[TASK] Cs2TlAs (P21/m), (010) surface, 9.9 Å film (remark: doubtful: the result may have an error that comes from the set-up or the analysis): computed E_g^dir = 1.544 eV